Computed values

AFQMC on cohesion (against r²SCAN+rVV10) run on orthorhombic K₂CuP [Cmcm, No. 63] finished: change in cohesive energy on going from DFT to auxiliary-field QMC = -0.19 eV/atom
AFQMC on cohesion (against r²SCAN) run on tetragonal Mg₂SnSiP₄ [I4̄, No. 82] finished: change in cohesive energy on going from DFT to auxiliary-field QMC = 0.06 eV/atom
AFQMC on cohesion (against r²SCAN) run on half-Heusler LiCdSb finished: change in cohesive energy on going from DFT to auxiliary-field QMC = 0.12 eV/atom
AFQMC on cohesion (against r²SCAN) run on rhombohedral magnesium nitride chloride [R3̄m, No. 166] finished: change in cohesive energy on going from DFT to auxiliary-field QMC = -0.01 eV/atom
AFQMC on cohesion (against r²SCAN+rVV10) run on tetragonal BaBe₂N₂ [I4/mcm, No. 140] finished: change in cohesive energy on going from DFT to auxiliary-field QMC = -0.24 eV/atom
AFQMC on cohesion (against r²SCAN) run on monoclinic BaPbO₂ [C2/c, No. 15] finished: change in cohesive energy on going from DFT to auxiliary-field QMC = 0.05 eV/atom
AFQMC on cohesion (against r²SCAN) run on thortveitite-type Mg2As2O7 [C2/m] finished: change in cohesive energy on going from DFT to auxiliary-field QMC = 0.02 eV/atom
AFQMC on cohesion (against r²SCAN) run on tetragonal Sr₃CaCl₄F₄ [P4mm, No. 99] finished: change in cohesive energy on going from DFT to auxiliary-field QMC = -0.05 eV/atom
AFQMC on cohesion (against r²SCAN) run on monoclinic SrW₂O₆ [C2/m, No. 12] finished: change in cohesive energy on going from DFT to auxiliary-field QMC = 0.04 eV/atom
AFQMC on cohesion (against r²SCAN) run on orthorhombic MgPt₃O₆ [Cmmm, No. 65] finished: change in cohesive energy on going from DFT to auxiliary-field QMC = -0.03 eV/atom
AFQMC on cohesion (against r²SCAN) run on α-tristrontium phosphate finished: change in cohesive energy on going from DFT to auxiliary-field QMC = -0.05 eV/atom
AFQMC on cohesion (against r²SCAN) run on rhombohedral BeGaPSe [R3m, No. 160] finished: change in cohesive energy on going from DFT to auxiliary-field QMC = 0.06 eV/atom
AFQMC on cohesion (against r²SCAN) run on tetragonal SrAgSF [P4/nmm, No. 129] finished: change in cohesive energy on going from DFT to auxiliary-field QMC = -0.06 eV/atom
AFQMC on cohesion (against r²SCAN+rVV10) run on Mg2SeS [R-3m] finished: change in cohesive energy on going from DFT to auxiliary-field QMC = -0.11 eV/atom
AFQMC on cohesion (against r²SCAN) run on rhombohedral LiSbSe₂ [R3̄m, No. 166] finished: change in cohesive energy on going from DFT to auxiliary-field QMC = 0.13 eV/atom
AFQMC on cohesion (against r²SCAN+rVV10) run on Ba2AgO2Cl [R-3m] finished: change in cohesive energy on going from DFT to auxiliary-field QMC = -0.22 eV/atom
AFQMC on cohesion (against r²SCAN) run on tetragonal BaZrN₂ [P4/nmm, No. 129] finished: change in cohesive energy on going from DFT to auxiliary-field QMC = 0.01 eV/atom
AFQMC on cohesion (against r²SCAN) run on hexagonal disodium peroxide [P6̄2m, No. 189] finished: change in cohesive energy on going from DFT to auxiliary-field QMC = 0.00 eV/atom
AFQMC on cohesion (against r²SCAN) run on rhombohedral BaNb₂O₃(PO₄)₂ [R3̄m, No. 166] finished: change in cohesive energy on going from DFT to auxiliary-field QMC = -0.01 eV/atom
AFQMC on cohesion (against r²SCAN) run on wurtzite-derived beryllium silicon nitride finished: change in cohesive energy on going from DFT to auxiliary-field QMC = 0.01 eV/atom
AFQMC on cohesion (against r²SCAN) run on germanium-I finished: change in cohesive energy on going from DFT to auxiliary-field QMC = 0.14 eV/atom
AFQMC on cohesion (against r²SCAN) run on BaSiN2 [Cmce] finished: change in cohesive energy on going from DFT to auxiliary-field QMC = 0.00 eV/atom
AFQMC on cohesion (against r²SCAN+rVV10) run on CuAu-I ordered In₀.₅Ga₀.₅As finished: change in cohesive energy on going from DFT to auxiliary-field QMC = -0.13 eV/atom
AFQMC on cohesion (against r²SCAN) run on rhombohedral HgInPSe [R3m, No. 160] finished: change in cohesive energy on going from DFT to auxiliary-field QMC = 0.10 eV/atom